Calculated properties

With r2SCAN, we obtain for Nb3GaC in Cmcm a formation energy of -0.6 eV per atom.
With r2SCAN+rVV10, we obtain for dirubidium rhodizonate in C2/m a formation energy of -1.0 eV per atom.
With r2SCAN, we obtain for Zr5Bi in C2/m a formation energy of -0.1 eV per atom.
Calculations on KSnSb in P6_3mc with HSE06 yield a formation energy of -0.4 eV per atom.
Calculations on CoTi2Se4 in C2/m with r2SCAN yield a formation energy of -1.1 eV per atom.
Calculations on ScAl2Ge in I4/mmm with r2SCAN yield a formation energy of -0.4 eV per atom.
With r2SCAN, we obtain for La3HfPd12 in Im-3m a formation energy of -0.8 eV per atom.
Calculations on AlTa2O6 in Cmmm with r2SCANh yield a formation energy of -3.1 eV per atom.
With r2SCAN, we obtain for Pr3Pt4 in R-3 a formation energy of -1.2 eV per atom.
With HSE06, we obtain for Cs2KCrCl6 in Fm-3m a formation energy of -1.9 eV per atom.
Calculations on Cs2CeO3 in Cmc2_1 with r2SCAN yield a formation energy of -2.5 eV per atom.
With r2SCAN+rVV10, we obtain for Sr2CdBr6 in P-3 a formation energy of -1.9 eV per atom.
Calculations on TlIBr in Pnna with r2SCAN+rVV10 yield a formation energy of -0.6 eV per atom.
Calculations on HfNbC2 in I41/amd with r2SCAN yield a formation energy of -0.9 eV per atom.
Calculations on BaBi2O4 in C2/m with r2SCAN yield a formation energy of -1.8 eV per atom.
With HSEsol, we obtain for rhombohedral aluminium carbide a formation energy of -0.2 eV per atom. When it is measured, the formation enthalpy is -209 kJ/mol, or -0.309 eV/atom (298 K).